The F_O–Y_Zr center in monoclinic ZrO2 (charge -1, spin 1/2, on the O site with 3 Zr at a mean 2.09 Å, about C1 symmetry, nucleus: O with 4 Zr at 2.14 to 2.30 Å, 2.14 Å from the atom with the most spin) was studied in HSE06, where its isotropic ¹⁷O hyperfine coupling a equals 0.17 MHz, its axial ¹⁷O hyperfine coupling b (A∥ = a + 2b) equals -6.58 MHz, its quadrupole coupling eQVzz/h of ¹⁷O equals 0.34 MHz, its field-gradient asymmetry η equals 0.79, its net spin on the atom (in its Voronoi cell) equals 0.077 electrons and its net p spin on the atom (in its PAW sphere) equals 0.017 electrons. A Ni_Mg center in B1 MgO (total magnetic moment 2 μB for q = 0 and 1 μB for q = -1) was studied in DD-r²SCAN (remark: such values missed their lab check), where its vertical photoionization energy (electron release from charge -1) equals 2.95 eV, its vertical emission energy if radiative (hole capture at charge -1) equals 5.67 eV and its vertical photoionization energy (hole release from charge 0) equals 8.61 eV. α-Ga2O3 (R-3c) with Ce on 1.56% of the Ga sites (6.5×10²⁰ cm⁻³) (periodic array of neutral dopants, at the undoped r2SCAN lattice, no spin-orbit coupling) was studied in TASK on r²SCAN geometries (remark: not checked against measurements; dopant states pin the Fermi level, so the carrier count is an estimate), where its calculated mean energy of the majority-spin impurity band in the gap (above the valence band edge) equals 0.16 eV, its calculated bottom of the majority-spin impurity band in the gap (above the valence band edge) equals 0.14 eV, its calculated top of the majority-spin impurity band in the gap (above the valence band edge) equals 0.18 eV, its filling of the majority-spin impurity band in the gap equals 100 %, its share on Ce of the majority-spin impurity band in the gap equals 7 % and its share on Ce's neighbors of the majority-spin impurity band in the gap equals 46 %. the gas-phase reaction Mo(thd)3 + NH3 → Mo(NH2)(thd)2 + Hthd (thd: 2,2,6,6-tetramethyl-3,5-heptanedionato) was studied in PBE0-D3(BJ)//ωB97M-V (remark: not checked against measurements; a lower saddle may have been missed; the barrier from the reactants' complex may be much higher), where its activation enthalpy at 298 K (one step, from separated reactants) equals 173.5 kJ/mol. Within rev-vdW-DF2 on r²SCAN+rVV10 geometries, the reaction Sn-O + HBr → Sn-Br + H-O of one molecule with one Sn-O bond in glassy SnO2 (for cleavage of one 2.23 Å bond selected for a low transition-state energy, where the attacked Sn has 6 O neighbors and the departing O has 3 Sn neighbors, with angles of 99° and 147° to the bond at that O) (remark: the same calculation in r2SCAN+rVV10 missed its lab check on reaction energies; a learned potential made the glass; other bonds change too; the search is unsure in glasses with a metal; the molecule splits at another bond first; the energy may include a settling of the glass) is found to have a reaction energy (from the free gas and the empty glass, negative if favourable) of 0.81 eV. Ru diffusing by the vacancy mechanism in HfC (Fm-3m) (substituting for Hf, as a complex with a vacant Hf site) was studied in RPBE on r²SCAN geometries (remark: not checked against measurements), where its solute-vacancy binding energy (positive if they attract) equals 1.13 eV. Within a mean-field microkinetic model on r²SCAN+rVV10//rev-vdW-DF2 (worse than guessing on published processes), TiSi2 thermal ALD using TiCl4 first, SiCl4 second and H2 third, on the Si/Ti-terminated C54-TiSi2(131) substrate (a < b < c) (doses: 10 Pa for 2 s then 100 Pa for 10 s then 100 Pa for 10 s, with 5 s purges) (remark: this model missed its lab check; some by-products' volatility is assumed; no growth of TiSi2; that may be false, as this functional puts deposition too far uphill; the outcome rests on a by-product's vapour pressure, which is very unsure) is found to have a net Si growth per cycle (200 °C) of 0.00 atoms/nm² and a net Ti growth per cycle (200 °C) of 0.00 atoms/nm². Within r²SCAN on r²SCAN+rVV10 geometries, an F atom (bonded to C; one of 6 alike) of intact adsorbed hexafluoroacetylacetone (enol) on aminated (001) surface of monoclinic HfO2 with 3.8 bridging NH2 and 3.8 bridging OH groups per nm² (adsorbed at a surface density of 0.95 × 10¹⁴ per cm²) (remark: the surface is metastable, as it has a lower form; at best metastable, as a reacted form is lower; a bond of the surface opens) is found to have a Bader charge of F (ground state) of -0.67 e, a Bader charge of F (with the core hole, counting its charge) of 0.07 e, an adsorbate's gain of Bader electrons with the core hole (which overstates the charge transfer) of 0.11 and a range of the initial-state F 1s shifts over the like atoms (highest less lowest) of 0.37 eV. Within PBEsol, the band of the C-C stretch of CH bonded to two C and Mo (mixed with the bend of CH bonded to two C and Mo; bend of CH bonded to two C and two Mo; the 3rd highest in wavenumber of 3 such; one mode per cell) at the reacting site after the step aniline → NHPh* + H* (aniline dissociates at a bond to H) on bare Mo(110) (1.1 nm² cell) (remark: such values missed their lab check in r2SCAN+rVV10; the product may have lower forms) is found to have a harmonic wavenumber of 955 cm-1. In diffusing by the vacancy mechanism in Pd2Si (P-62m) (substituting for Pd, as a complex with a vacant Pd site) was studied in r²SCAN, where its Bader charge of In (at the transition state) equals 0.76 e, its magnetic moment of In (at the transition state) equals 0 μB, its relaxation volume (at the transition state) equals 9.5 Å³, its shortest In-Pd distance (at the transition state) equals 2.57 Å and its shortest In-Si distance (at the transition state) equals 2.77 Å. the reaction CH3OH* → CH3O* + H* on Al/Cu-terminated θ-CuAl2(101) was studied in RPBE//rev-vdW-DF2, where its activation barrier from the adsorbed reactant equals 0.51 eV and its energy of the transition state relative to the gas-phase reactant equals 0.27 eV. Within r²SCAN+rVV10, scandium-doped Hf0.75Zr0.25O2 in the polar Pca2_1 phase, Sc on 12.5% of cation sites with compensating V_O on 3.12% of O sites (stress-free, one Hf21Zr7Sc4O62 SQS, most favourable unconstrained ferroelectric reversal path identified in a cell of 32 f.u.) is found to have a volume per cation site (at the transition state) of 33.11 Å³ and a calculated band gap (at the transition state) of 4.3 eV.